Simulation summary

1. GeBiSbTe4 in R-3m, ε = +2% along [1-100], all other strain components zero: r²SCAN+rVV10 hole effective mass (harmonic mean over directions) 0.097 m_e
2. Ga6AlSb2As5 in Cm: DFT-PBE average nearest-neighbor distance at the 4-coordinate Sb site 2.648 angstrom
3. Ca2CoTaO6 in P21/m: DFT-r2SCAN max. atomic spin moment ms 2.980 Bohr magnetons
4. Cd2Ta2O7 in Fd-3m, (001) plane strained biaxially by -1.5%: DFT-PBEsol density ρ 8.415 g/cc, average distance from each atom to its closest neighbor 2.035 angstrom, shortest O–neighbor distance in the first coordination shell 1.951 angstrom, maximum first-shell bond length around oxygen 2.237 angstrom, out-of-plane strain normal to (001) 1.251 %
5. InGaO3 in Cm, (100) plane strained biaxially by -1.5%: PET-OMAD-S (machine-learned potential) elastic strain energy 3.287 meV per atom, avg. in-plane stress (+ = tension) -2.733 GPa
6. L21-TiNi2Al: DFT-PBEsol formation energy from the elements -0.64 eV atom⁻¹
7. Ge2SbS2I3 in Cmcm, 2 GPa: DFT-PBEsol (remark: doubtful) hole effective mass (harmonic mean over directions) 0.856 m_e
8. InGa2Al2Sb5 in Imm2, +2% biaxial strain in the (100) plane: DFT-PBEsol unit cell dimension a 4.347 angstrom, lattice parameter b 4.489 angstrom, unit-cell edge length c 31.66 angstrom, density ρ 4.930 g/cc, average distance from each atom to its closest neighbor 2.697 angstrom, shortest Sb–neighbor distance in the first coordination shell 2.670 angstrom